Simulation summary

1. Ga2Ge (space group I4/mcm): DFT (PBEsol) ρλ product along [001] 6.623 10⁻¹⁶ Ω m²
2. B2 CuPd (space group Pm-3m), ε_biax = -1.2% in the (001) plane: DFT (PBE) ρλ product along [001] 9.614 10⁻¹⁶ Ω m², E_strained − E_unstrained 1.031 meV atom⁻¹, mean in-plane stress σ∥ (positive = tensile) -0.836 GPa